CdGa2S4 (space group I-42m) | r2SCAN+rVV10 | density 4.07 g/cm³ | energy above competing phases 20 meV/atom | cohesive energy 3.64 eV/atom [experimental value: CdGa2S4 (tetragonal chalcopyrite type, I-4): density = 3.97 g/cm³ (directly measured)]
rock-salt OY | r²SCAN | magnetic moment 0.00 μB/atom